According to PBEsol on r2SCAN+rVV10 geometries, a proton forming a bond with one N atom in the 180° (10-10) domain wall of wurtzite-structured AlN (the zigzag inversion boundary IDB*, charge +1, one defect per 185 Å² of wall, wall moving held flat) (remark: not checked against measurements) has a barrier to domain-wall motion in the defect-free reference, same wall area of 5.594 eV.
At the r2SCAN+rVV10 level, an O–H⁺ bonded proton at the (010)-plane 180° domain wall in Pca2₁ orthorhombic ZrO₂ (with the tetragonal pattern reversed and the polar layers in register, which is locally Pbca, charge +1, defect at (0.25, 0.75, 0.25) of the non-polar parent's cell, 3-fold O site, one defect per 54 Å² of wall, wall moving with oxygen crossing the cation plane) (remark: not checked against measurements) shows a barrier to domain-wall motion in the defect-free reference, same wall area of 0.656 eV.
At the HSE06 on r2SCAN+rVV10 geometries level, a proton bound to O at the head-to-tail 90° domain wall on (011) in polar orthorhombic (Pca21) HfO2 (a twin that exchanges b and c, by the operation (a,c,b), charge +1, defect at (0.25, 0.75, 0.75) of the non-polar parent's cell, 3-fold O site, one defect per 74 Å² of wall, wall moving with oxygen staying in its cation tetrahedron) (remark: not checked against measurements) shows a barrier to domain-wall motion in the defect-free reference, same wall area of 0.060 eV.
According to r2SCAN on r2SCAN+rVV10 geometries, Nd in place of Li at the 180° domain wall on (11-20) in R3c LiNbO3 (the Y wall, charge +2, defect at (0.25, 0.25, 0.25) of the non-polar parent's rhombohedral cell, one defect per 82 Å² of wall) (remark: not checked against measurements) has a barrier to domain-wall motion in the defect-free reference, same wall area of 0.214 eV.
At the LDA on r2SCAN+rVV10 geometries level, an O vacancy at the 180° domain wall on (100) in polar orthorhombic (Pca2₁) HfO₂ (with the tetragonal pattern reversed and the polar layers in register, charge +2, defect at (0.25, 0.75, 0.25) of the non-polar parent's cell, 3-fold O site, one defect per 51 Å² of wall, wall moving with oxygen crossing the cation plane) (remark: not checked against measurements) shows a barrier to domain-wall motion in the defect-free reference, same wall area of 0.124 eV.
At the r2SCAN+rVV10 level, N-for-O substitution at the (010)-plane 180° ferroelectric domain wall in o-phase (Pca2_1) Hf₀.₅Zr₀.₅O₂ (with the tetragonal pattern kept and the polar layers in register, cations ordered in planes that alternate along c, at +1% biaxial strain across the polar axis, charge -1, defect at (0.25, 0.75, 0.25) of the non-polar parent's cell, 3-fold O site, one defect per 53 Å² of wall, wall moving with oxygen staying in its cation tetrahedron) (remark: not checked against measurements) shows a barrier to domain-wall motion in the defect-free reference, same wall area of 0.187 eV.
At the PBEsol on r2SCAN+rVV10 geometries level, tetragonal BaTiO₃ with Na replacing Ba at the 180° domain wall on (100) (with a and b clamped to SrTiO3, charge -1, defect at (0, 0, 0) of the non-polar parent's cell, one defect per 65 Å² of wall, wall moving held flat) (remark: not checked against measurements) shows a barrier to domain-wall motion in the defect-free reference, same wall area of 0.307 eV.
According to r2SCAN on r2SCAN+rVV10 geometries, an Y_Hf–V_O pair at the 180° domain wall lying in the (010) plane of the polar o-phase (Pca2₁) of Hf₀.₅Zr₀.₅O₂ (with the tetragonal pattern kept and the polar layers in register, cations ordered in planes that alternate along c, charge +1, defect at (0, 0, 0) and (-0.25, -0.25, 0.25) of the non-polar parent's cell, 3-fold O site, one defect per 53 Å² of wall, wall moving with oxygen staying in its cation tetrahedron) (remark: not checked against measurements) has a barrier to domain-wall motion in the defect-free reference, same wall area of 0.158 eV.
At the LDA on r2SCAN+rVV10 geometries level, C in place of N at the 180° domain wall on (10-10) in wurtzite AlN (the zigzag inversion boundary IDB*, charge -1, one defect per 93 Å² of wall, wall moving held flat) (remark: not checked against measurements) shows a barrier to domain-wall motion in the defect-free reference, same wall area of 2.976 eV.
At the r2SCAN+rVV10 level, Sc-for-Hf substitution at the (010)-plane 180° ferroelectric domain wall in o-phase (Pca2_1) HfO₂ (with the tetragonal pattern kept and the polar layers in register, charge -1, defect at (0, 0, 0) of the non-polar parent's cell, one defect per 53 Å² of wall, wall moving with oxygen staying in its cation tetrahedron) (remark: not checked against measurements) shows a barrier to domain-wall motion in the defect-free reference, same wall area of 0.264 eV.
At the PBEsol on r2SCAN+rVV10 geometries level, N in place of O at the 180° domain wall on (010) in polar orthorhombic (Pca21) HfO2 (with the tetragonal pattern kept and the polar layers in register, at -1% biaxial strain across the polar axis, charge -1, defect at (0.25, 0.25, 0.25) of the non-polar parent's cell, 4-fold O site, one defect per 53 Å² of wall, wall moving with oxygen staying in its cation tetrahedron) (remark: not checked against measurements) shows a barrier to domain-wall motion in the defect-free reference, same wall area of 0.182 eV.
At the LDA on r2SCAN+rVV10 geometries level, Mg replacing Al at the 180° (10-10) DW in wurtzite-phase AlN (the zigzag inversion boundary IDB*, at +4% biaxial strain across the polar axis, charge -1, one defect per 94 Å² of wall, wall moving held flat) (remark: not checked against measurements) shows a barrier to domain-wall motion in the defect-free reference, same wall area of 1.817 eV.
According to HSE06 on r2SCAN+rVV10 geometries, a vacancy of O at the 180° domain wall on (110) in polar orthorhombic (Pca21) Hf0.5Zr0.5O2 (with the tetragonal pattern reversed and the polar layers in register, cations ordered in planes that alternate along c, charge +2, defect at (0.25, 0.25, 0.25) of the non-polar parent's cell, 4-fold O site, one defect per 74 Å² of wall, wall moving with oxygen crossing the cation plane) (remark: not checked against measurements; depends on the cell's width) has a barrier to domain-wall motion in the defect-free reference, same wall area of 0.283 eV.
According to HSE06 on r2SCAN+rVV10 geometries, the Yb_Li point defect in R3c LiNbO₃, located at the 180° domain wall with wall plane (11-20) (the Y wall, charge +2, defect at (0.25, 0.25, 0.25) of the non-polar parent's rhombohedral cell, one defect per 82 Å² of wall) (remark: not checked against measurements) has a barrier to domain-wall motion in the defect-free reference, same wall area of 0.219 eV.
According to HSE06 on r2SCAN+rVV10 geometries, O in place of N at the 180° domain wall on (21-30) in wurtzite AlN (an IDB* with a kink every 2½ cells, whose step moves those kinks, charge +1, one defect per 123 Å² of wall) (remark: not checked against measurements) has a barrier to domain-wall motion in the defect-free reference, same wall area of 1.497 eV.
According to PBEsol on r2SCAN+rVV10 geometries, Hf in place of Al at the 180° domain wall on (10-10) in wurtzite AlN (the zigzag inversion boundary IDB*, at +4% biaxial strain across the polar axis, charge +1, one defect per 94 Å² of wall, wall moving held flat) (remark: not checked against measurements) has a barrier to domain-wall motion in the defect-free reference, same wall area of 1.765 eV.
At the PBEsol on r2SCAN+rVV10 geometries level, a vacancy of Zn at the 180° domain wall on (21-30) in wurtzite ZnO (an IDB* with a kink every 2½ cells, whose step moves those kinks, charge -2, one defect per 89 Å² of wall) (remark: not checked against measurements) shows a barrier to domain-wall motion in the defect-free reference, same wall area of 0.482 eV.
According to r2SCAN+rVV10, an Y_Hf–V_O pair at the 180° domain wall lying in the (010) plane of the polar o-phase (Pca2₁) of HfO₂ (with the tetragonal pattern reversed and the polar layers in register, which is locally Pbca, charge +1, defect at (0, 0, 0) and (0.25, -0.25, -0.25) of the non-polar parent's cell, 3-fold O site, one defect per 53 Å² of wall, wall moving with oxygen staying in its cation tetrahedron) (remark: not checked against measurements) has a barrier to domain-wall motion in the defect-free reference, same wall area of 2.124 eV.
According to r2SCAN on r2SCAN+rVV10 geometries, Nb-for-Hf substitution at the (100)-plane 180° ferroelectric domain wall in o-phase (Pca2_1) HfO₂ (with the tetragonal pattern kept and the polar layers in register, charge +1, defect at (0, 0, 0) of the non-polar parent's cell, one defect per 51 Å² of wall, wall moving with oxygen staying in its cation tetrahedron) (remark: not checked against measurements; depends on the cell's width) has a barrier to domain-wall motion in the defect-free reference, same wall area of 0.321 eV.
According to r2SCAN+rVV10, an La_Hf–V_O pair at the 180° domain wall lying in the (010) plane of the polar o-phase (Pca2₁) of HfO₂ (with the tetragonal pattern reversed and the polar layers in register, which is locally Pbca, charge +1, defect at (0, 0, 0) and (0.25, -0.25, 0.25) of the non-polar parent's cell, 3-fold O site, one defect per 53 Å² of wall, wall moving with oxygen staying in its cation tetrahedron) (remark: not checked against measurements) has a barrier to domain-wall motion in the defect-free reference, same wall area of 2.124 eV.
At the HSE06 on r2SCAN+rVV10 geometries level, Ca replacing Al at the 180° (21-30) DW in wurtzite-phase AlN (an IDB* with a kink every 2½ cells, whose step moves those kinks, charge -1, one defect per 82 Å² of wall) (remark: not checked against measurements) shows a barrier to domain-wall motion in the defect-free reference, same wall area of 1.011 eV.
According to r2SCAN on r2SCAN+rVV10 geometries, an Al_Hf–V_O pair at the 180° domain wall lying in the (010) plane of the polar o-phase (Pca2₁) of HfO₂ (with the tetragonal pattern reversed and the polar layers in register, which is locally Pbca, charge +1, defect at (0, 0, 0) and (0.25, -0.25, -0.25) of the non-polar parent's cell, 3-fold O site, one defect per 53 Å² of wall, wall moving with oxygen crossing the cation plane) (remark: not checked against measurements) has a barrier to domain-wall motion in the defect-free reference, same wall area of 0.856 eV.
At the HSE06 on r2SCAN+rVV10 geometries level, a vacancy of O at the 180° domain wall on (11-20) in R3c LiNbO3 (the Y wall, charge +2, defect at (0.625, 0.875, 0.25) of the non-polar parent's rhombohedral cell, one defect per 82 Å² of wall) (remark: not checked against measurements) shows a barrier to domain-wall motion in the defect-free reference, same wall area of 0.219 eV.
At the HSE06 on r2SCAN+rVV10 geometries level, Si replacing Al at the 180° (10-10) DW in wurtzite-phase AlN (the zigzag inversion boundary IDB*, charge +1, one defect per 93 Å² of wall, wall moving held flat) (remark: not checked against measurements) shows a barrier to domain-wall motion in the defect-free reference, same wall area of 3.071 eV.
According to PBEsol on r2SCAN+rVV10 geometries, an Al_Hf–V_O pair at the 180° domain wall lying in the (010) plane of the polar o-phase (Pca2₁) of Hf₀.₅Zr₀.₅O₂ (with the tetragonal pattern reversed and the polar layers in register, which is locally Pbca, cations ordered in planes that alternate along c, charge +1, defect at (0, 0, 0) and (-0.25, -0.25, 0.25) of the non-polar parent's cell, 3-fold O site, one defect per 53 Å² of wall, wall moving with oxygen crossing the cation plane) (remark: not checked against measurements) has a barrier to domain-wall motion in the defect-free reference, same wall area of 0.729 eV.
According to HSE06 on r2SCAN+rVV10 geometries, an Y_Zr–V_O pair at the 180° domain wall lying in the (010) plane of the polar o-phase (Pca2₁) of ZrO₂ (with the tetragonal pattern kept and the polar layers in register, charge +1, defect at (0, 0, 0) and (0.25, -0.25, -0.25) of the non-polar parent's cell, 3-fold O site, one defect per 54 Å² of wall, wall moving with oxygen staying in its cation tetrahedron) (remark: not checked against measurements) has a barrier to domain-wall motion in the defect-free reference, same wall area of 0.041 eV.
At the LDA on r2SCAN+rVV10 geometries level, an Al_Zr–V_O pair at the 180° domain wall lying in the (100) plane of the polar o-phase (Pca2₁) of ZrO₂ (with the tetragonal pattern reversed and the polar layers in register, charge +1, defect at (0, 0, 0) and (0.25, -0.25, -0.25) of the non-polar parent's cell, 3-fold O site, one defect per 51 Å² of wall, wall moving with oxygen crossing the cation plane) (remark: not checked against measurements) shows a barrier to domain-wall motion in the defect-free reference, same wall area of 0.103 eV.
According to LDA on r2SCAN+rVV10 geometries, wurtzite GaN with a gallium vacancy at a 180° domain wall on the (10-10) plane (the zigzag inversion boundary IDB*, charge -3, one defect per 99 Å² of wall, wall moving held flat) (remark: not checked against measurements) has a barrier to domain-wall motion in the defect-free reference, same wall area of 3.459 eV.
At the PBEsol on r2SCAN+rVV10 geometries level, La-for-Hf substitution at the (010)-plane 180° ferroelectric domain wall in o-phase (Pca2_1) Hf₀.₅Zr₀.₅O₂ (with the tetragonal pattern kept and the polar layers in register, cations ordered in planes that alternate along c, at +1% biaxial strain across the polar axis, charge -1, defect at (0, 0, 0) of the non-polar parent's cell, one defect per 53 Å² of wall, wall moving with oxygen staying in its cation tetrahedron) (remark: not checked against measurements) shows a barrier to domain-wall motion in the defect-free reference, same wall area of 0.179 eV.
At the r2SCAN on r2SCAN+rVV10 geometries level, an Sc_Al + O_N complex at the (21-30)-plane 180° domain wall in wurtzite AlN (an IDB* with a kink every 2½ cells, whose step moves those kinks, charge +1, defect at (0.333, 0.667, 0) and (0.333, 0.667, -0.5) of the non-polar parent's cell, one defect per 82 Å² of wall) (remark: not checked against measurements) shows a barrier to domain-wall motion in the defect-free reference, same wall area of 1.027 eV.
At the HSE06 on r2SCAN+rVV10 geometries level, the Si_Hf defect at the head-to-tail 90° (011) domain wall in Pca21 HfO₂ (a twin that exchanges b and c, by the operation (a,c,b), charge 0, defect at (0.5, 0.5, 0) of the non-polar parent's cell, one defect per 74 Å² of wall, wall moving with oxygen staying in its cation tetrahedron) (remark: not checked against measurements) shows a barrier to domain-wall motion in the defect-free reference, same wall area of 0.060 eV.
At the HSE06 on r2SCAN+rVV10 geometries level, Zr in place of Al at the 180° domain wall on (10-10) in wurtzite AlN (the zigzag inversion boundary IDB*, charge +1, one defect per 185 Å² of wall, wall moving held flat) (remark: not checked against measurements) shows a barrier to domain-wall motion in the defect-free reference, same wall area of 5.947 eV.